Simulation summary

Crystal & Space group & Case & Method & Remark & Result & measured \\
\hline
Zn$_5$STe$_4$ & #44 & - & PBEsol & - & harmonic mean of the directional hole effective masses 0.358 m_0; Voigt–Reuss–Hill shear modulus 25.69 GPa; Young's modulus (Voigt–Reuss–Hill average) 66.50 GPa; Poisson's ratio (Hill) 0.294; longitudinal sound speed in the polycrystalline material 3.982 km s⁻¹ & - \\
HfZrMoRh & P4mm & - & TPSS & - & V/N 18 Å^3/atom & - \\
CoPdSi & #216 & - & SOGGA & - & N(E) within ~0.2 eV of E$_F$ 0.615 states/eV per atom; average Fermi velocity 4.444 10⁵ m/s; Voigt–Reuss–Hill shear modulus 67.81 GPa; Young's modulus (Voigt–Reuss–Hill average) 182.8 GPa; stiffness matrix element C11 337.6 GPa; stiffness matrix element C12 131.4 GPa & - \\
Ca$_4$Ir$_3$RhAg$_2$ & #8 & - & r²SCAN & - & average distance between Rh and its 10 nearest neighbours 2.925 Å; average distance between Ir and its 10 nearest neighbours 2.920 Å & - \\
BaHfS$_3$ & #167 & - & MACE-MPA-0 (machine-learned potential) & - & V/N 25 Å^3/atom & - \\
Cu2MnSiSe2Te2 & Fmm2 & - & PBEsol & - & magnetic moment 0.6 Bohr magnetons per atom & - \\
Ba$_3$La$_4$O$_9$ & #148 & - & r²SCAN & - & V/N 20 Å^3/atom & - \\
Ba$_2$Ca$_2$IBr$_7$ & #8 & - & HSE06+D3(BJ) & - & computed bandgap energy 4.7 eV & - \\
KBaHgSb & #216 & - & PBEsol & - & harmonic mean of the directional hole effective masses 0.395 m_0; Voigt–Reuss–Hill shear modulus 16.25 GPa; Young's modulus (Voigt–Reuss–Hill average) 40.39 GPa; stiffness matrix element C11 43.10 GPa; stiffness matrix element C12 17.65 GPa & - \\
Co$_5$Ga & #65 & - & PBEsol & - & magnetic moment 1.1 Bohr magnetons per atom & - \\
Be$_2$SSe & #122 & +1.6% uniaxial strain along [100], other dimensions held & r²SCAN & - & elastic strain energy 1.757 meV atom⁻¹; uniaxial stress σ (positive in tension) 2.332 GPa & - \\
Pt & Fm-3m & +3% uniaxial strain along [001] & HSE06 & - & computed bandgap energy 0.0 eV & unstrained Pt (Fm-3m): band gap = 0 eV (a metal, no gap) \\
cubic Ca2Sn & Fm-3m & - & PET-OMAD-S (machine-learned potential) & - & enthalpy of formation -0.6 eV atom⁻¹ & - \\
NbRu$_2$Pt & #123 & - & r²SCAN & without LO-TO splitting & highest phonon wavenumber at q = 0 (without LO–TO splitting) 204 1/cm & - \\
W$_2$MoC$_3$ & #8 & - & r2SCAN+SOC & - & V/N 10 Å^3/atom & - \\
Co$_3$CuAl$_2$ & #99 & +3% biaxial strain in the (001) plane, other dimensions held & HSE06 & - & N(E) within ~0.2 eV of E$_F$ 0.264 states/eV per atom; DOS spin polarization near E$_F$ -14.90 %; maximum local spin moment 1.900 Bohr magnetons; elastic strain energy 12.73 meV atom⁻¹; mean in-plane normal stress in the tension-positive convention 6.078 GPa & - \\